Simulation summary

Calculations on an O atom (bonded to 1 In, 1 Ga and 1 Zn at 1.84 to 2.08 Å) in a-InGaZnO4 at a low density of 4.75 g/cm³ (defect-free, melt-quenched sample 7) with r2SCAN with semicore states (remark: such values missed their lab check; a learned potential made the glass) yield a nuclear quadrupole coupling constant C_Q of ¹⁷O of 5.55 MHz.